{"compound": "Sr2PdZnAl6", "space_group": "R-3", "system": "In_Al defect, 1 in 24", "method": "OFR2", "electronic density of states near the Fermi level (within about 0.4 eV) [states/eV per atom]": 0.287}
{"compound": "Y2RhGa6", "space_group": "P-3", "method": "DFT-LDA", "electronic density of states near the Fermi level (within about 0.4 eV) [states/eV per atom]": 0.556}
{"compound": "IrIn5", "space_group": "Pmma", "system": "neutral V_In defect (site 1 of 4), 24-atom cell", "method": "HISS", "electronic density of states near the Fermi level (within about 0.4 eV) [states/eV per atom]": 0.367}
{"compound": "SrRu2IrGa4", "space_group": "R-3m", "system": "Pt_Ir defect, 1 in 4", "method": "HSE06 hybrid DFT", "electronic density of states near the Fermi level (within about 0.4 eV) [states/eV per atom]": 0.386}
{"compound": "ZrRh", "space_group": "Cmcm", "method": "optPBE-vdW", "electronic density of states near the Fermi level (within about 0.4 eV) [states/eV per atom]": 0.612}
{"compound": "VCoAs", "space_group": "Pnma", "system": "Ti_V defect, 1 in 8", "method": "GGA-PBEsol", "electronic density of states near the Fermi level (within about 0.4 eV) [states/eV per atom]": 0.879, "spin polarisation of the electronic states near the Fermi level [%]": 18.45, "total magnetic moment per cell [μ_B]": 5.301, "maximum site-projected spin moment [μ_B]": 0.657}
{"compound": "Ti3IrRhIn3", "space_group": "P-6", "system": "neutral V_Ti defect, 24-atom cell", "method": "HSE06 hybrid DFT", "electronic density of states near the Fermi level (within about 0.4 eV) [states/eV per atom]": 0.435}
{"compound": "ZrNbTi6Si8", "space_group": "P2/m", "system": "neutral V_Ti defect (site 1 of 4), 32-atom cell", "method": "GGA-PBEsol", "electronic density of states near the Fermi level (within about 0.4 eV) [states/eV per atom]": 0.641}
{"compound": "Ta3Mo5", "space_group": "Im-3m", "system": "neutral H_i defect, 32-atom cell", "method": "HSE06 hybrid DFT", "electronic density of states near the Fermi level (within about 0.4 eV) [states/eV per atom]": 0.441}
{"compound": "Y6NiSb2", "space_group": "P-62m", "system": "Ta_Y defect (11-fold site), 1 in 18", "method": "HSE06 hybrid DFT", "electronic density of states near the Fermi level (within about 0.4 eV) [states/eV per atom]": 0.538, "spin polarisation of the electronic states near the Fermi level [%]": 17.02, "maximum site-projected spin moment [μ_B]": 0.779}
{"compound": "1T-NbS2", "space_group": "P-3m1", "system": "Cu substituting for Nb, 1 in 9", "method": "GFN1-xTB (tight binding)", "remark": "doubtful", "electronic density of states near the Fermi level (within about 0.4 eV) [states/eV per atom]": 0.784}
{"compound": "CoPtNi6", "space_group": "P-6m2", "method": "BEEF-vdW", "electronic density of states near the Fermi level (within about 0.4 eV) [states/eV per atom]": 1.475, "spin polarisation of the electronic states near the Fermi level [%]": -69.42, "maximum site-projected spin moment [μ_B]": 1.859}
{"compound": "Ta7Ir", "space_group": "Pm-3", "method": "r2SCAN+SOC", "electronic density of states near the Fermi level (within about 0.4 eV) [states/eV per atom]": 0.814}
{"compound": "Fe5Si", "space_group": "P4/mmm", "system": "Ge_Si defect, 1 in 4", "method": "r2SCAN meta-GGA", "electronic density of states near the Fermi level (within about 0.4 eV) [states/eV per atom]": 0.699, "spin polarisation of the electronic states near the Fermi level [%]": -46.95, "total magnetic moment per cell [μ_B]": 45.47, "maximum site-projected spin moment [μ_B]": 2.656}
{"compound": "body-centered cubic tantalum metal", "method": "SOGGA11", "electronic density of states near the Fermi level (within about 0.4 eV) [states/eV per atom]": 1.323}
{"compound": "WMo11", "space_group": "Immm", "system": "neutral W_Mo defect (site 2 of 5), 24-atom cell", "method": "GGA-PBEsol", "electronic density of states near the Fermi level (within about 0.4 eV) [states/eV per atom]": 0.637}
{"compound": "theta-TaN", "space_group": "P-6m2", "method": "BEEF-vdW", "electronic density of states near the Fermi level (within about 0.4 eV) [states/eV per atom]": 0.054}
{"compound": "211 MAX phase vanadium aluminum carbide", "system": "W_V defect, 1 in 16", "method": "OFR2", "electronic density of states near the Fermi level (within about 0.4 eV) [states/eV per atom]": 0.549}
{"compound": "HfGaS", "space_group": "P4/nmm", "method": "HSE06 hybrid DFT", "electronic density of states near the Fermi level (within about 0.4 eV) [states/eV per atom]": 0.250}
{"compound": "Pd2Si", "space_group": "P31m", "system": "Au substituting for Pd (4-fold site), 1 in 18", "method": "r2SCAN meta-GGA", "electronic density of states near the Fermi level (within about 0.4 eV) [states/eV per atom]": 0.173}
{"compound": "Zr2NbMoS8", "space_group": "Imm2", "system": "neutral V_S defect (site 4 of 4), 24-atom cell", "method": "r2SCAN+SOC", "electronic density of states near the Fermi level (within about 0.4 eV) [states/eV per atom]": 0.409}
{"compound": "Zr2PdNi3In2", "space_group": "P-4m2", "method": "GGA-PBEsol", "electronic density of states near the Fermi level (within about 0.4 eV) [states/eV per atom]": 0.702}
{"compound": "GdAuCu4", "space_group": "F-43m", "system": "neutral Cu_Au defect, 24-atom cell", "method": "PBEsol+U", "electronic density of states near the Fermi level (within about 0.4 eV) [states/eV per atom]": 0.462, "spin polarisation of the electronic states near the Fermi level [%]": -3.34, "total magnetic moment per cell [μ_B]": 29, "maximum site-projected spin moment [μ_B]": 6.917}
{"compound": "Ru2NiCuAl2", "space_group": "P4mm", "system": "neutral Ni-on-Cu antisite, 24-atom cell", "method": "r2SCAN+rVV10", "electronic density of states near the Fermi level (within about 0.4 eV) [states/eV per atom]": 0.875}
{"compound": "Fe2PtPd", "space_group": "P2/m", "system": "Ga_Fe defect (site 1 of 3), 1 in 16", "method": "GGA-PBEsol", "electronic density of states near the Fermi level (within about 0.4 eV) [states/eV per atom]": 0.746, "spin polarisation of the electronic states near the Fermi level [%]": -45.24, "total magnetic moment per cell [μ_B]": 48.85, "maximum site-projected spin moment [μ_B]": 2.947}
{"compound": "Ca3Mg4Sc", "space_group": "P4/mmm", "system": "Ba_Ca defect (next to 5 Ca, 8 Mg and 1 Sc), 1 in 12", "method": "DFT-LDA", "electronic density of states near the Fermi level (within about 0.4 eV) [states/eV per atom]": 0.917}
{"compound": "Nb6VPd", "space_group": "I4/mmm", "method": "WC", "electronic density of states near the Fermi level (within about 0.4 eV) [states/eV per atom]": 1.053}
{"compound": "Sr3Mg2Cd2La", "space_group": "I4mm", "method": "vdW-DF-cx", "electronic density of states near the Fermi level (within about 0.4 eV) [states/eV per atom]": 0.849}
{"compound": "LaAg5", "space_group": "F-43m", "system": "neutral B interstitial, 24-atom cell", "method": "r2SCAN+SOC", "electronic density of states near the Fermi level (within about 0.4 eV) [states/eV per atom]": 0.452}
{"compound": "VCo2Ge", "space_group": "I4/mmm", "method": "r2SCAN+rVV10", "electronic density of states near the Fermi level (within about 0.4 eV) [states/eV per atom]": 0.573, "spin polarisation of the electronic states near the Fermi level [%]": 97.69, "maximum site-projected spin moment [μ_B]": 1.198}
{"compound": "Hf4TiC5", "space_group": "I4/m", "system": "Ta substituting for Ti, 1 in 4", "method": "HSE06 hybrid DFT", "electronic density of states near the Fermi level (within about 0.4 eV) [states/eV per atom]": 0.102}
{"compound": "Sr2PdZn", "space_group": "R3m", "system": "neutral Zn_Pd defect, 28-atom cell", "method": "vdW-DF2", "electronic density of states near the Fermi level (within about 0.4 eV) [states/eV per atom]": 0.673}